Computed values

formula	space group	case	functional	lowest optical phonon at the zone centre (negative if imaginary) [cm⁻¹]
dhcp palladium	-	-	DFT (PBE)	50.93
NaTlSb2Se4	C2/m	+2% uniaxial deformation along [001]	DFT (PBEsol)	46.50